Computed values

Cu2Al3 [P-3m1] by DFT-PBEsol => bulk resistivity at room temperature 7.3 μΩ·cm
IrB [P4/nmm] by DFT-r2SCAN => bulk resistivity at room temperature 15.3 μΩ·cm
tetragonal TaNiRhZn [I-4m2, #119] by DFT-PBEsol (remark: doubtful) => bulk resistivity at room temperature 45.7 μΩ·cm
ZrTaIr6 [P4/mmm] by DFT-r2SCAN => bulk resistivity at room temperature 9.5 μΩ·cm
tetragonal MgRhCu2 [I-4m2, #119] by DFT-r2SCAN => bulk resistivity at room temperature 7.8 μΩ·cm
cubic Mo7Ge [Pm-3, #200] by DFT-r2SCAN => bulk resistivity at room temperature 49.4 μΩ·cm
tetragonal LaAgIn3 [I4mm, #107] by DFT-r2SCAN => bulk resistivity at room temperature 26.4 μΩ·cm
tetragonal LaScRhSi2 [I-4m2, #119] by DFT-r2SCAN => bulk resistivity at room temperature 64.8 μΩ·cm
rhombohedral Lu2AsTe [R3m, #160] by DFT-r2SCAN => bulk resistivity at room temperature 46.9 μΩ·cm
Y3CuZn2 [P-3m1], on the lattice of Y3AuZn2 by DFT-PBEsol => bulk resistivity at room temperature 83.5 μΩ·cm
tetragonal TiRhAl5 [P4/mmm, #123] by DFT-PBEsol => bulk resistivity at room temperature 16.4 μΩ·cm
cubic TiIr6Rh [Fm-3m, #225] by DFT-PBEsol => bulk resistivity at room temperature 8.2 μΩ·cm
hexagonal Ta3C2Si [P63/mmc, #194] by DFT-r2SCAN => bulk resistivity at room temperature 51.6 μΩ·cm
ScTiCu4GaAl [P4/mmm] by DFT-r2SCAN => bulk resistivity at room temperature 15.2 μΩ·cm
orthorhombic TaNbNi [Ima2, #46] by DFT-r2SCAN => bulk resistivity at room temperature 52.9 μΩ·cm
D022 niobium trialuminide by DFT-PBEsol (remark: doubtful) => bulk resistivity at room temperature 22.7 μΩ·cm
tetragonal LaZn3Al [I4mm, #107] by DFT-PBEsol => bulk resistivity at room temperature 20.2 μΩ·cm
tetragonal Zr4RuCu [P4/mmm, #123] by DFT-r2SCAN => bulk resistivity at room temperature 24.5 μΩ·cm
orthorhombic ZrAlB4 [Pmmm, #47], 1 + 1 superlattice by DFT-r2SCAN => bulk resistivity at room temperature 10.1 μΩ·cm
hexagonal MoRu2Ni [P-6m2, #187], at 4.5 GPa by DFT-PBEsol => bulk resistivity at room temperature 22.8 μΩ·cm
fcc metallic silver, +1.5% biaxial strain in the (111) plane by DFT-r2SCAN => bulk resistivity at room temperature 1.9 μΩ·cm; vs measured: unstrained Ag (Fm-3m): resistivity = 1.59 μΩ cm (DC)
trigonal Sc2HfPt2 [P-3m1, #164] by DFT-PBEsol => bulk resistivity at room temperature 33.0 μΩ·cm
cubic ZrAg2In [F-43m, #216] by DFT-r2SCAN => bulk resistivity at room temperature 35.0 μΩ·cm
monoclinic ordered Ta0.5Nb0.5W [C2/m, #12], on the lattice of TaW2Mo by DFT-PBEsol => bulk resistivity at room temperature 4.6 μΩ·cm
hexagonal titanium monoarsenide [P63/mmc, #194], at 2.5 GPa by DFT-PBEsol => bulk resistivity at room temperature 30.1 μΩ·cm
hexagonal Y3O [P6322, #182] by DFT-PBEsol => bulk resistivity at room temperature 77.6 μΩ·cm
tetragonal LaSiAl3 [I4mm, #107], on the lattice of LaGaAl3 by DFT-r2SCAN => bulk resistivity at room temperature 28.5 μΩ·cm
tetragonal SrZnSi3 [I4mm, #107] by DFT-PBEsol => bulk resistivity at room temperature 15.7 μΩ·cm
RuPt2Zn [I-4m2] by DFT-r2SCAN => bulk resistivity at room temperature 50.7 μΩ·cm
cubic Nb3Ru [Fm-3m, #225] by DFT-r2SCAN => bulk resistivity at room temperature 9.6 μΩ·cm
Nb2Ru6B [Fm-3m] by DFT-PBEsol => bulk resistivity at room temperature 19.7 μΩ·cm
hexagonal AgNi2In [P63/mmc, #194], on the lattice of MgNi2In by DFT-r2SCAN => bulk resistivity at room temperature 12.2 μΩ·cm